DFT results

| compound | system | theory | remark | result |
|---|---|---|---|---|
| the transition state in the aqueous cleavage of the B-F bond of [BF3-F]⁻ by OH⁻ | 3 further explicit waters, etchant at 1 mol/L, direct path with no adduct; at this point: B-O forms, B-F breaks and H transfer | ωB97M-V/SMD//B3LYP-D4 | continuum solvation is poor at so high a charge | B-F Wiberg bond order (bond to the leaving group) 0.17; intrinsic atomic orbital charge on the central B 1.12 e; intrinsic atomic orbital charge on the leaving F -0.78 e; B-O Wiberg bond order (forming bond) 0.21 |
| aqueous [B(OH)F2-F]⁻ | pre-attack state, target bond denoted by the dash | ωB97M-V/SMD//B3LYP-D4 | - | B-F Wiberg bond order (bond to the leaving group) 0.69; intrinsic atomic orbital charge on the central B 1.08 e; intrinsic atomic orbital charge on the leaving F -0.54 e; HOMO energy -10.934 eV; LUMO energy (may be a diffuse state) 0.802 eV |